Calculations on H<sub>2</sub>O<sub>2</sub>-mediated oxidation of the Si-Si bond of SiH<sub>3</sub>-SiH<sub>3</sub> (cluster model for Si) in water (6 further explicit waters, etchant at 1 mol/L, multistep oxidation) with ωB97M-V/C-PCM//B3LYP-D4 (remark: this method missed its lab check; the change with temperature is unreliable) yield a log10 k (Eyring, per bond, k in s⁻¹, 80 °C, 1 M etchant) of -8.9.

Calculations on OH⁻-induced splitting of SiF<sub>3</sub>-OSi(OH)<sub>3</sub> (SiO<sub>2</sub> model cluster) at its Si–O bond under aqueous conditions (6 further explicit waters, etchant at 1 mol/L, associative path) with r2SCAN-D4/SMD//B3LYP-D4 (remark: this method missed its lab check; the change with temperature is unreliable) yield a log10 k (Eyring, per bond, k in s⁻¹, 80 °C, 1 M etchant) of 5.4.

With PBE0-D3(BJ)/SMD//B3LYP-D4, we obtain for the aqueous cleavage of the Zr-N bond of ZrF3-NH2 (a cluster model of the oxidised surface of a nitride of Zr) by HCl (3 further explicit waters, etchant at 1 mol/L, its parts already together, a path on which the metal first binds the new group) (remark: this method missed its lab check; the change with temperature is unreliable; the metal has fewer neighbors than in many solids, so may react far more easily than its film; the metal may hold too few waters; ωB97M-V's barriers on metals are below measured ones) a common logarithm of the transition-state theory (TST) rate per bond per second with 1 molar pre-associated etchant at 80 °C of 5.8.

With r2SCAN-D4/SMD//B3LYP-D4, we obtain for the wet-etch step in which aqueous NH<sub>2</sub>O⁻ cleaves SiF<sub>3</sub>-H at the Si-H bond (3 further explicit waters, etchant at 1 mol/L, associative path) (remark: this method missed its lab check; the change with temperature is unreliable) a log10 k (Eyring, per bond, k in s⁻¹, 80 °C, 1 M etchant) of 6.1.

With ωB97M-V/C-PCM//B3LYP-D4, we obtain for the aqueous cleavage of the Si-O bond of Si(OH)3-OH by water (2 further explicit waters, in pure water, associative path) (remark: this method missed its lab check; the change with temperature is unreliable) a log10(k<sub>Eyring</sub>/s⁻¹) per bond at 80 °C in pure water of -4.3 and a log10(k<sub>Eyring</sub>/s⁻¹) per bond at 160 °C in pure water of -2.9.

With LC-ωPBE-D3(BJ)/SMD//B3LYP-D4, we obtain for aqueous Si-Br bond hydrolysis in the halogen-etched Si model cluster Si(SiH<sub>3</sub>)<sub>3</sub>-Br (no further explicit waters, etchant at 1 mol/L, direct path with no adduct) (remark: this method missed its lab check; the change with temperature is unreliable; rough, as its top isn't a saddle) a log10(k<sub>Eyring</sub>/s⁻¹) per bond at 80 °C in pure water of -4.5 and a log10(k<sub>Eyring</sub>/s⁻¹) per bond at 160 °C in pure water of -2.0.

With PBE0-D3(BJ)/SMD//B3LYP-D4, we obtain for aqueous-phase hydrolysis of the Si–O linkage in Si(CH<sub>3</sub>)F<sub>2</sub>-OSiH<sub>3</sub>, a cluster mimicking a low-dielectric-constant organosilicate, with the assistance of H<sub>3</sub>PO<sub>4</sub> (3 further explicit waters, etchant at 1 mol/L, associative path) (remark: this method missed its lab check; the change with temperature is unreliable) a log10 k (Eyring, per bond, k in s⁻¹, 80 °C, 1 M etchant) of 2.5 and a log10 k (Eyring, per bond, k in s⁻¹, 160 °C, 1 M etchant) of 2.5.

Calculations on Si-H oxidation in Si(OSiH<sub>3</sub>)<sub>3</sub>-H by aqueous Br<sub>2</sub> (Si native oxide cluster model) (3 further explicit waters, etchant at 1 mol/L, one-step oxidation) with LC-ωPBE-D3(BJ)/SMD//B3LYP-D4 (remark: this method missed its lab check; the change with temperature is unreliable) yield a log10 k (Eyring, per bond, k in s⁻¹, 80 °C, 1 M etchant) of 1.6.

Calculations on In-N bond breaking by HCl(aq) in InN modeled as an In(OH)F(H<sub>2</sub>O)-NHIn(OH)<sub>2</sub>(H<sub>2</sub>O) cluster (3 further explicit waters, etchant at 1 mol/L, its parts already together, a path on which the metal first binds the new group) with LC-ωPBE-D3(BJ)/SMD//B3LYP-D4 (remark: this method missed its lab check; the metal has fewer neighbors than in many solids, so may react far more easily than its film; the metal may hold too few waters; ωB97M-V's barriers on metals are below measured ones; forms with a further bridge, which can be much lower, were left out) yield a common logarithm of the transition-state theory (TST) rate per bond per second with 1 molar pre-associated etchant at 25 °C of 1.1.

With ωB97M-V/C-PCM//B3LYP-D4, we obtain for hydrolysis of the Si–O bond in the SiO<sub>2</sub> cluster model SiF<sub>3</sub>-OSi(OH)<sub>3</sub> by H2O in aqueous solution (1 further explicit water, in pure water, associative path) (remark: this method missed its lab check; the change with temperature is unreliable; the vibrations don't confirm a saddle) a log10(k<sub>Eyring</sub>/s⁻¹) per bond at 80 °C in pure water of 2.8 and a log10(k<sub>Eyring</sub>/s⁻¹) per bond at 160 °C in pure water of 3.1.

Calculations on the aqueous cleavage of the Si-O bond of Si(OH)2-O in the ring Si(OH)2O(SiH2O)3 (a cluster model of SiO2) by HF with H3PO4 (3 further explicit waters, etchant at 1 mol/L, its parts already together, associative path) with LC-ωPBE-D3(BJ)/SMD//B3LYP-D4 (remark: this method missed its lab check; the change with temperature is unreliable) yield a common logarithm of the transition-state theory (TST) rate per bond per second with 1 molar pre-associated etchant at 80 °C of 2.4 and a common logarithm of the transition-state theory (TST) rate per bond per second with 1 molar pre-associated etchant at 160 °C of 2.2.

Calculations on the aqueous cleavage of the B-O bond of B(OH)2-OSi(OH)3 (a cluster model of borosilicate glass) by OH⁻ (6 further explicit waters, etchant at 1 mol/L, associative path) with LC-ωPBE-D3(BJ)/SMD//B3LYP-D4 (remark: this method missed its lab check; the change with temperature is unreliable) yield a log10 k (Eyring, per bond, k in s⁻¹, 80 °C, 1 M etchant) of 6.0.

Calculations on the splitting of GeH(SiH<sub>3</sub>)(OH)-SiH<sub>3</sub> (model cluster for SiGe) at its Ge–Si bond by the OH⁻ anion together with the N(CH<sub>3</sub>)<sub>4</sub>⁺ cation in aqueous medium (3 further explicit waters, etchant at 1 mol/L, its parts already together, direct path with no adduct) with ωB97M-V/C-PCM//B3LYP-D4 (remark: this method missed its lab check; the change with temperature is unreliable; ωB97M-V's barriers for Ge and SiGe are far above those from measured etch rates) yield a common logarithm of the transition-state theory (TST) rate per bond per second with 1 molar pre-associated etchant at 80 °C of -0.1.

Calculations on the aqueous-phase reaction of H<sub>3</sub>PO<sub>4</sub>, aided by H<sub>3</sub>O⁺, with the silicon nitride model compound Si(NH<sub>2</sub>)F<sub>2</sub>-NHSiH<sub>3</sub> to break the Si–N bond (3 further explicit waters, etchant at 1 mol/L, its parts already together, associative path) with LC-ωPBE-D3(BJ)/SMD//B3LYP-D4 (remark: this method missed its lab check; the change with temperature is unreliable; probably overstates the barrier, as another protonated group would leave first; ωB97M-V's Si-N barriers are far below those from measured etch rates) yield a common logarithm of the transition-state theory (TST) rate per bond per second with 1 molar pre-associated etchant at 80 °C of 4.3 and a common logarithm of the transition-state theory (TST) rate per bond per second with 1 molar pre-associated etchant at 160 °C of 6.1.

With ωB97M-V/C-PCM//B3LYP-D4, we obtain for the hydrolysis of the Ge-Ge bond in GeH<sub>2</sub>(GeH<sub>3</sub>)-GeH<sub>3</sub> (a cluster model of germanium) in aqueous solution (1 further explicit water, in pure water, direct path with no adduct) (remark: this method missed its lab check; the change with temperature is unreliable; a lower path may exist; ωB97M-V's barriers for Ge and SiGe are far above those from measured etch rates) a log10(k<sub>Eyring</sub>/s⁻¹) per bond at 80 °C in pure water of -16.5 and a log10(k<sub>Eyring</sub>/s⁻¹) per bond at 160 °C in pure water of -12.2.

With LC-ωPBE-D3(BJ)/SMD//B3LYP-D4, we obtain for HF attack on the germanium model cluster Ge(GeH<sub>3</sub>)(OH)F-GeH<sub>3</sub> with Ge–Ge bond rupture in aqueous solution (3 further explicit waters, etchant at 1 mol/L, associative path) (remark: this method missed its lab check; the change with temperature is unreliable; ωB97M-V's barriers for Ge and SiGe are far above those from measured etch rates) a log10 k (Eyring, per bond, k in s⁻¹, 80 °C, 1 M etchant) of -12.0.

Calculations on aqueous-phase acidic hydrolysis of the silicon–nitrogen bond by H<sub>3</sub>O⁺ in silicon nitride modeled as the Si(OH)<sub>3</sub>-NHSiH<sub>3</sub> cluster (4 further explicit waters, etchant at 1 mol/L, associative path) with r2SCAN-D4/SMD//B3LYP-D4 (remark: this method missed its lab check; the change with temperature is unreliable; ωB97M-V's Si-N barriers are far below those from measured etch rates) yield a log10 k (Eyring, per bond, k in s⁻¹, 80 °C, 1 M etchant) of 6.4 and a log10 k (Eyring, per bond, k in s⁻¹, 160 °C, 1 M etchant) of 5.7.

With ωB97M-V/C-PCM//B3LYP-D4, we obtain for hydrolysis of the Si–N bond in the SiCN cluster model SiF<sub>3</sub>-NHCH<sub>3</sub> by H2O in aqueous solution (3 further explicit waters, in pure water, associative path) (remark: this method missed its lab check; the change with temperature is unreliable; ωB97M-V's Si-N barriers are far below those from measured etch rates) a log10(k<sub>Eyring</sub>/s⁻¹) per bond at 80 °C in pure water of 6.0 and a log10(k<sub>Eyring</sub>/s⁻¹) per bond at 160 °C in pure water of 6.6.

With PBE0-D3(BJ)/SMD//B3LYP-D4, we obtain for aqueous-phase oxidation of the Ge-Ge bond of GeH<sub>2</sub>(GeH<sub>3</sub>)-GeH<sub>3</sub> (Ge cluster model) by H<sub>2</sub>O<sub>2</sub> + F⁻ (3 further explicit waters, etchant at 1 mol/L, its parts already together, one-step oxidation) (remark: this method missed its lab check; the change with temperature is unreliable; another saddle is lower in this method; ωB97M-V's barriers for Ge and SiGe are far above those from measured etch rates) a common logarithm of the transition-state theory (TST) rate per bond per second with 1 molar pre-associated etchant at 80 °C of -11.6.

Calculations on the aqueous cleavage of the Ge-Si bond of GeH3-SiH3 (a cluster model of SiGe) by NH2O⁻ (3 further explicit waters, etchant at 1 mol/L, direct path with no adduct) with r2SCAN-D4/SMD//B3LYP-D4 (remark: this method missed its lab check; the change with temperature is unreliable; ωB97M-V's barriers for Ge and SiGe are far above those from measured etch rates) yield a log10 k (Eyring, per bond, k in s⁻¹, 80 °C, 1 M etchant) of -5.6.

Calculations on Si(OH)<sub>3</sub>–CH<sub>3</sub> + HF<sub>2</sub>⁻(aq) (Si–C cleavage, low-k SiCOH cluster model) (6 further explicit waters, etchant at 1 mol/L, associative path) with PBE0-D3(BJ)/SMD//B3LYP-D4 (remark: this method missed its lab check; the change with temperature is unreliable) yield a log10 k (Eyring, per bond, k in s⁻¹, 80 °C, 1 M etchant) of -11.4.

Calculations on the aqueous cleavage of the Sn-N bond of SnF3-NHSn(OH)3 (a cluster model of the oxidised surface of a nitride of Sn) by F⁻ (3 further explicit waters, etchant at 1 mol/L, a path on which the metal first binds the new group) with ωB97M-V/C-PCM//B3LYP-D4 (remark: this method missed its lab check; the change with temperature is unreliable; a lower path may exist; the metal has fewer neighbors than in many solids, so may react far more easily than its film; the metal may hold too few waters; ωB97M-V's barriers on metals are below measured ones; forms with a further bridge, which can be much lower, were left out) yield a log10 k (Eyring, per bond, k in s⁻¹, 80 °C, 1 M etchant) of -2.7.

With ωB97M-V/C-PCM//B3LYP-D4, we obtain for the rupture of the Si–N linkage of SiF<sub>3</sub>–N(SiH<sub>3</sub>)<sub>2</sub> (a molecular model of silicon nitride) on reaction with the F⁻ ion in water (6 further explicit waters, etchant at 1 mol/L, associative path) (remark: this method missed its lab check; the change with temperature is unreliable; ωB97M-V's Si-N barriers are far below those from measured etch rates) a log10 k (Eyring, per bond, k in s⁻¹, 80 °C, 1 M etchant) of 6.0.

With PBE0-D3(BJ)/SMD//B3LYP-D4, we obtain for wet-chemical Si-H bond oxidation by aqueous HOCl in a SiH(SiH<sub>3</sub>)<sub>2</sub>-H cluster representing silicon (3 further explicit waters, etchant at 1 mol/L, one-step oxidation) (remark: this method missed its lab check; only the oxidant's O transfer was searched, and its Cl transfer may be much faster) a log10 k (Eyring, per bond, k in s⁻¹, 25 °C, 1 M etchant) of -6.6.

With LC-ωPBE-D3(BJ)/SMD//B3LYP-D4, we obtain for the aqueous cleavage of the Ta-N bond of TaO(OH)2-NHTaO(OH)2 (a cluster model of the oxidised surface of a nitride of Ta) by H3PO4 (3 further explicit waters, etchant at 1 mol/L, a path on which the metal first binds the new group) (remark: this method missed its lab check; the change with temperature is unreliable; another path, with a much lower barrier, may be taken instead; rough, as its top isn't a saddle; the metal has fewer neighbors than in many solids, so may react far more easily than its film; the metal may hold too few waters; ωB97M-V's barriers on metals are below measured ones; forms with a further bridge, which can be much lower, were left out) a log10 k (Eyring, per bond, k in s⁻¹, 80 °C, 1 M etchant) of 5.7 and a log10 k (Eyring, per bond, k in s⁻¹, 160 °C, 1 M etchant) of 7.2.

With DLPNO-CCSD(T)/CBS//B3LYP-D4 plus ωB97M-V/SMD solvation, we obtain for the aqueous cleavage of the Si-N bond of SiH3-NHSiH3 (a cluster model of hydrogen-rich nitride or polysilazane) by F⁻ (3 further explicit waters, etchant at 1 mol/L, associative path) (remark: this method missed its lab check; rough, as its top isn't a saddle; ωB97M-V's Si-N barriers are far below those from measured etch rates) a log10 k (Eyring, per bond, k in s⁻¹, 25 °C, 1 M etchant) of -1.4.

With r2SCAN-D4/SMD//B3LYP-D4, we obtain for the aqueous cleavage of the Si-N bond of SiF3-N(SiH3)2 (a cluster model of silicon nitride) by H3PO4 (2 further explicit waters, etchant at 1 mol/L, associative path) (remark: this method missed its lab check; the change with temperature is unreliable; ωB97M-V's Si-N barriers are far below those from measured etch rates) a log10 k (Eyring, per bond, k in s⁻¹, 80 °C, 1 M etchant) of 5.4 and a log10 k (Eyring, per bond, k in s⁻¹, 160 °C, 1 M etchant) of 5.2.

Calculations on the aqueous cleavage of the Si-N bond of SiF3-N(SiH3)2 (a cluster model of silicon nitride) by NH2O⁻ (3 further explicit waters, etchant at 1 mol/L, associative path) with LC-ωPBE-D3(BJ)/SMD//B3LYP-D4 (remark: this method missed its lab check; the change with temperature is unreliable; ωB97M-V's Si-N barriers are far below those from measured etch rates) yield a log10 k (Eyring, per bond, k in s⁻¹, 80 °C, 1 M etchant) of 6.0.

Calculations on SiGe cluster model GeH<sub>2</sub>(SiH<sub>3</sub>)-H undergoing Ge-H oxidation by aqueous ClO⁻ (3 further explicit waters, etchant at 1 mol/L, one-step oxidation) with DLPNO-CCSD(T)/CBS//B3LYP-D4 plus ωB97M-V/SMD solvation (remark: this method missed its lab check; the change with temperature is unreliable; B3LYP-D4 and ωB97M-V disagree, so the saddle may be misplaced; only the oxidant's O transfer was searched, and its Cl transfer may be much faster; ωB97M-V's barriers for Ge and SiGe are far above those from measured etch rates) yield a log10 k (Eyring, per bond, k in s⁻¹, 80 °C, 1 M etchant) of -6.4.

With r2SCAN-D4/SMD//B3LYP-D4, we obtain for the wet-etch reaction in which aqueous F⁻ breaks the Si-Si bond of silicon modeled as a Si(OH)<sub>3</sub>-SiF<sub>3</sub> cluster (3 further explicit waters, etchant at 1 mol/L, associative path) (remark: this method missed its lab check; the change with temperature is unreliable) a log10 k (Eyring, per bond, k in s⁻¹, 80 °C, 1 M etchant) of 8.1.

With r2SCAN-D4/SMD//B3LYP-D4, we obtain for Si-Br bond scission by HF in the halogen-etched Si model cluster Si(SiH<sub>3</sub>)<sub>3</sub>-Br in water (4 further explicit waters, etchant at 1 mol/L, associative path) (remark: this method missed its lab check; the change with temperature is unreliable; rough, as its top isn't a saddle) a log10 k (Eyring, per bond, k in s⁻¹, 80 °C, 1 M etchant) of 6.5.

With DLPNO-CCSD(T)/CBS//B3LYP-D4 plus ωB97M-V/SMD solvation, we obtain for HF<sub>2</sub>⁻-induced splitting of SiF<sub>3</sub>-NHCH<sub>3</sub> (SiCN model cluster) at its Si–N bond under aqueous conditions (3 further explicit waters, etchant at 1 mol/L, associative path) (remark: this method missed its lab check; the change with temperature is unreliable; ωB97M-V's Si-N barriers are far below those from measured etch rates) a log10 k (Eyring, per bond, k in s⁻¹, 80 °C, 1 M etchant) of 4.1.